First-principles data

Crystal, Symmetry, System, Theory, Remark, Result
In3CuNi, "P3m1, no. 156", "Pb substitutional on In (Pb_In) (next to 3 Cu, 6 In and 2 Ni), 1 out of 18", HSE06, -, average DOS within approximately ±0.4 eV of the Fermi level 0.224 states/eV per atom
(11-20) SnZr2 surface, "P6_3/mmc, no. 194", film thickness 10.0 Å, HSE06, -, vacuum work function 4.12 eV
PtCoSr2O6, -, "(100)-cut slab, ≈8 Å thick, O → S substitution at the outermost O sites", PBEsol, -, vacuum work function 5.84 eV
AlRbS2, "C2, no. 5", -, HSEsol, -, calculated widest band gap in the vicinity of the Fermi level 4.309 eV; calculated occupied-unoccupied gap 4.309 eV
(10-10) hexagonal YH3O3 surface, "P6_3/m, no. 176", film thickness 10.8 Å, LDA, doubtful: the cell isn't fully relaxed, calculated band-gap energy 4.03 eV
(100) NiPdP surface, "P4/nmm, no. 129", film thickness 10.7 Å, HSE06, doubtful: it includes the strain energy of another functional's geometry, E_surf 0.72 J m-2
(110) NbTi surface, "Pm-3m, no. 221", film thickness 18.2 Å, PBEsol, -, vacuum work function 4.61 eV
(100) InSrBa2 surface, "I-4, no. 82", film thickness 14.1 Å, HSE06, doubtful: it includes the strain energy of another functional's geometry, E_surf 0.34 J m-2
GeSi2, Pm, "neutral Ge interstitial, 24-atom cell, Si-rich", PET-OMat-S (machine-learned potential), -, ΔEf 3.46 eV
Hg3STe2, "C2, no. 5", "I substitutional on Te (I_Te), 1 out of 8", r²SCAN, -, lattice parameter a 7.825 Å; b 4.614 Å; unit cell dimension c 10.20 Å; average distance from the dopant site to its 2 nearest neighbors 3.022 Å; relative change in volume per atom -0.754 %
SnPd4BaP2, "P4/mmm, no. 123", "neutral vacancy on the P sublattice (V_P), supercell of 32 atoms", HSE06, -, average DOS within approximately ±0.4 eV of the Fermi level 0.427 states/eV per atom
(100) NiCo2VSi5 surface, "Imm2, no. 44", film thickness 3.7 Å, r²SCAN, -, vacuum work function 4.63 eV